C14H14MnN2O5S2 (C2/c) was studied in r²SCAN+rVV10, where its principal component of the electric field gradient at the nitrogen site equals -7.21 ×10²¹ V/m², its quadrupole asymmetry parameter for nitrogen equals 0.07, its N quadrupolar coupling constant CQ (absolute value) equals 3.57 MHz, its frequency of the uppermost N NQR line equals 2.74 MHz, its principal component of the electric field gradient at the manganese site equals -2.58 ×10²¹ V/m² and its quadrupole asymmetry parameter for manganese equals 0.10.
Within r²SCAN+rVV10, MnHg3Te4 (P-43m) is found to have a principal component of the electric field gradient at the manganese site of 0.055 ×10²¹ V/m², a quadrupole asymmetry parameter for manganese of 0.00, a Mn quadrupolar coupling constant CQ (absolute value) of 0.438 MHz, a frequency of the uppermost Mn NQR line of 0.131 MHz, a principal component of the electric field gradient at the tellurium site of -14.5 ×10²¹ V/m² and a quadrupole asymmetry parameter for tellurium of 0.01.